First-principles data

## the aqueous oxidation of the Si-C bond of Si(OH)F2-CH2SiH3 (a cluster model of SiC or SiCO) by H2O2, 3 further explicit waters, etchant at 1 mol/L, multistep oxidation
ωB97M-V/SMD//B3LYP-D4 results
remark: this method missed its lab check; the change with temperature is unreliable; probably too high, as this functional overestimates saddles with a long O-O bond
Gibbs free energy barrier at 80 °C (largest rise from the reactants or any preceding minimum): 145.7 kJ mol⁻¹
base-10 logarithm of the per-bond Eyring rate in s⁻¹ at 80 °C and an etchant concentration of 1 mol L⁻¹: -8.7

## HF-promoted aqueous-phase hydrolysis of the Si-O linkage in the SiF3-OSiH3 cluster representing SiO2, 3 extra explicit H2O, [etchant] = 1 M, associative pathway
ωB97M-V/SMD//B3LYP-D4 results
remark: this method missed its lab check; the change with temperature is unreliable; another of the molecules may react from a side branch more easily
Gibbs free energy barrier at 80 °C (largest rise from the reactants or any preceding minimum): 54.7 kJ mol⁻¹

## the aqueous cleavage of the In-N bond of InCl2(H2O)-NHIn(OH)2(H2O) (a cluster model of InN) by H2O2 (keeping its O-O bond), 3 further explicit waters, etchant at 1 mol/L, a path on which the metal first binds the new group
ωB97M-V/SMD//B3LYP-D4 results
remark: this method missed its lab check; the change with temperature is unreliable; the metal has fewer neighbors than in many solids, so may react far more easily than its film; the metal may hold too few waters; ωB97M-V's barriers on metals are below measured ones; forms with a further bridge, which can be much lower, were left out
Gibbs free energy barrier at 80 °C (largest rise from the reactants or any preceding minimum): 62.1 kJ mol⁻¹
base-10 logarithm of the per-bond Eyring rate in s⁻¹ at 80 °C and an etchant concentration of 1 mol L⁻¹: 3.7

## acetic acid-induced W–O scission in WO2(OH)-OWO2OH (a cluster mimicking WO3) in aqueous medium, 1 M etchant, 3 more waters treated explicitly, bond from the metal to the incoming group forms first
ωB97M-V/SMD//B3LYP-D4 results
remark: this method missed its lab check; the change with temperature is unreliable; the metal has fewer neighbors than in many solids, so may react far more easily than its film; the metal may hold too few waters; ωB97M-V's barriers on metals are below measured ones; forms with a further bridge, which can be much lower, were left out
Gibbs free energy barrier at 80 °C (largest rise from the reactants or any preceding minimum): 42.6 kJ mol⁻¹
base-10 logarithm of the per-bond Eyring rate in s⁻¹ at 80 °C and an etchant concentration of 1 mol L⁻¹: 6.6

## SiH2(GeH3)-H cluster modelling SiGe, with its Si-H bond oxidized by CH3C(O)OOH + HF in aqueous solution, 3 additional explicit water molecules, 1 M preassociated etchant, stepwise oxidation
ωB97M-V/SMD//B3LYP-D4 results
remark: this method missed its lab check; the change with temperature is unreliable
Gibbs free energy barrier at 80 °C (largest rise from the reactants or any preceding minimum): 148.6 kJ mol⁻¹
log10 of the reaction rate per bond in 1/s from the Eyring equation at 80 °C with the preassociated etchant complex at 1 M: -9.1

## aqueous Si(OSiH3)F2-OSiH3 + OH⁻ reaction (Si–O cleavage, SiO2 cluster model), 4 extra explicit H2O, [etchant] = 1 M, associative pathway
ωB97M-V/SMD//B3LYP-D4 results
remark: this method missed its lab check; the change with temperature is unreliable
Gibbs free energy barrier at 80 °C (largest rise from the reactants or any preceding minimum): 68.3 kJ mol⁻¹
base-10 logarithm of the per-bond Eyring rate in s⁻¹ at 80 °C and an etchant concentration of 1 mol L⁻¹: 2.8

## Si-O bond-breaking step in the wet etch of Si(CH3)(OH)2-OSi(OH)3 (low-k organosilicate glass cluster model) by aqueous HF with HCl, with 3 extra water molecules treated explicitly, 1 mol L⁻¹ preassembled etchant, via an associative pathway
ωB97M-V/SMD//B3LYP-D4 results
remark: this method missed its lab check; the change with temperature is unreliable
Gibbs free energy barrier at 80 °C (largest rise from the reactants or any preceding minimum): 53.9 kJ mol⁻¹
log10 of the reaction rate per bond in 1/s from the Eyring equation at 80 °C with the preassociated etchant complex at 1 M: 4.9

## scission of the Si-O bond of Si(CH2Cl)(CH3)2-OSiH3 by water in aqueous medium, with Si(CH2Cl)(CH3)2-OSiH3 a cluster model of a silylated oxide or low-k film, +3 explicit H2O, pure H2O, associative
ωB97M-V/SMD//B3LYP-D4 results
remark: this method missed its lab check; the change with temperature is unreliable
Gibbs free energy barrier at 80 °C (largest rise from the reactants or any preceding minimum): 144.5 kJ mol⁻¹
log10 of the per-bond transition state theory rate in s⁻¹ at 80 °C in pure H2O: -8.5
Gibbs free energy barrier at 160 °C (largest rise from the reactants or any preceding minimum): 159.7 kJ mol⁻¹
log10 of the per-bond transition state theory rate in s⁻¹ at 160 °C in pure H2O: -6.3

## NH4⁺-assisted Si–Ge cleavage by aqueous HF2⁻ in the SiH(GeH3)(OH)-GeH3 model of SiGe, with 3 extra water molecules treated explicitly, 1 mol L⁻¹ preassembled etchant, via an associative pathway
ωB97M-V/SMD//B3LYP-D4 results
remark: this method missed its lab check; the change with temperature is unreliable; ωB97M-V's barriers for Ge and SiGe are far above those from measured etch rates
Gibbs free energy barrier at 80 °C (largest rise from the reactants or any preceding minimum): 67.9 kJ mol⁻¹
log10 of the reaction rate per bond in 1/s from the Eyring equation at 80 °C with the preassociated etchant complex at 1 M: 2.8

## splitting of the W–N bond of WO2(OH)-NHWO2OH (a molecular model of the oxidised surface of tungsten nitride) on reaction with HCl in water, extra explicit H2O: 3, etchant: 1 mol/L, preassociated, pathway: metal binds incoming ligand first
ωB97M-V/SMD//B3LYP-D4 results
remark: this method missed its lab check; the change with temperature is unreliable; the metal has fewer neighbors than in many solids, so may react far more easily than its film; the metal may hold too few waters; ωB97M-V's barriers on metals are below measured ones; forms with a further bridge, which can be much lower, were left out
Gibbs free energy barrier at 80 °C (largest rise from the reactants or any preceding minimum): 30.4 kJ mol⁻¹
log10 of the reaction rate per bond in 1/s from the Eyring equation at 80 °C with the preassociated etchant complex at 1 M: 8.4

## H2O2-mediated oxidation of the Si-Si bond of SiH3-SiH3 (cluster model for Si) in water, single-step oxidation mechanism, +1 explicit H2O, 1 M etchant
ωB97M-V/SMD//B3LYP-D4 results
remark: this method missed its lab check; the change with temperature is unreliable
Gibbs free energy barrier at 80 °C (largest rise from the reactants or any preceding minimum): 144.1 kJ mol⁻¹
base-10 logarithm of the per-bond Eyring rate in s⁻¹ at 80 °C and an etchant concentration of 1 mol L⁻¹: -8.4

## In–O bond cleavage in InF2(H2O)-OIn(OH)2(H2O) (a cluster model of In2O3) by HF together with H3O⁺ in aqueous solution, extra explicit H2O: 3, etchant: 1 mol/L, preassociated, pathway: metal binds incoming ligand first
ωB97M-V/SMD//B3LYP-D4 results
remark: this method missed its lab check; the change with temperature is unreliable; the metal has fewer neighbors than in many solids, so may react far more easily than its film; the metal may hold too few waters; ωB97M-V's barriers on metals are below measured ones; forms with a further bridge, which can be much lower, were left out
Gibbs free energy barrier at 80 °C (largest rise from the reactants or any preceding minimum): 47.8 kJ mol⁻¹
log10 of the reaction rate per bond in 1/s from the Eyring equation at 80 °C with the preassociated etchant complex at 1 M: 5.8

## aqueous Si(OSiH3)(OH)F-OSiH3 + H2PO4⁻ reaction (Si–O cleavage, SiO2 cluster model), 3 extra explicit H2O, [etchant] = 1 M, associative pathway
ωB97M-V/SMD//B3LYP-D4 results
remark: this method missed its lab check; the change with temperature is unreliable
Gibbs free energy barrier at 80 °C (largest rise from the reactants or any preceding minimum): 49.7 kJ mol⁻¹
base-10 logarithm of the per-bond Eyring rate in s⁻¹ at 80 °C and an etchant concentration of 1 mol L⁻¹: 5.5
Gibbs free energy barrier at 160 °C (largest rise from the reactants or any preceding minimum): 66.5 kJ mol⁻¹
base-10 logarithm of the per-bond Eyring rate in s⁻¹ at 160 °C and an etchant concentration of 1 mol L⁻¹: 4.9

## the aqueous cleavage of the Si-N bond of Si(OPO(OH)2)(OH)2-NHSiH3 (a cluster model of nitride in phosphoric acid) by OH⁻ with N(CH3)4⁺, 3 further explicit waters, etchant at 1 mol/L, its parts already together, associative path
ωB97M-V/SMD//B3LYP-D4 results
remark: this method missed its lab check; the change with temperature is unreliable; ωB97M-V's Si-N barriers are far below those from measured etch rates
Gibbs free energy barrier at 80 °C (largest rise from the reactants or any preceding minimum): 61.6 kJ mol⁻¹
log10 of the reaction rate per bond in 1/s from the Eyring equation at 80 °C with the preassociated etchant complex at 1 M: 3.8

## aqueous-phase Si–O bond-breaking reaction between HF and Si(OH)3-OH, 6 extra explicit H2O, [etchant] = 1 M, associative pathway
ωB97M-V/SMD//B3LYP-D4 results
remark: this method missed its lab check; the change with temperature is unreliable
Gibbs free energy barrier at 80 °C (largest rise from the reactants or any preceding minimum): 69.5 kJ mol⁻¹
base-10 logarithm of the per-bond Eyring rate in s⁻¹ at 80 °C and an etchant concentration of 1 mol L⁻¹: 2.6

## scission of the silicon–oxygen bond of Si(OH)3-OC2H5, a cluster model of deposited SiO2, by OH⁻ in water, 3 extra explicit H2O, [etchant] = 1 M, associative pathway
ωB97M-V/SMD//B3LYP-D4 results
remark: this method missed its lab check; the change with temperature is unreliable
Gibbs free energy barrier at 80 °C (largest rise from the reactants or any preceding minimum): 51.2 kJ mol⁻¹
base-10 logarithm of the per-bond Eyring rate in s⁻¹ at 80 °C and an etchant concentration of 1 mol L⁻¹: 5.3